DFT results

r2SCAN meta-GGA run on cubic Y2O3 [Ia-3], F on O's site next to Ge on Y's site, charge +2, on the Y site with 6 O at 2.25 to 2.33 Å, atom: Ge with 4 O at 1.80 to 1.83 Å, part of the defect finished: net Bader charge on Ge in the ground state = 2.39 e
r²SCAN on r²SCAN+rVV10 geometries run on bare (100)-oriented germanium surface with asymmetric dimers in a primitive (2×2) pattern, surface Ge atom (bonded to 4 Ge, and to Zr of the adsorbate; 1.7 Å below the adsorbate-free surface's top heavy atom) beside the adsorbed product of the step ZrCl4 → ZrCl3* + Cl*, coverage = 0.78/nm2 (remark: the product may have lower forms) finished: net Bader charge of the germanium atom in the ground state = -0.13 e, final-state partial charge on Ge from Bader analysis, including the charge of the core hole = -0.45 e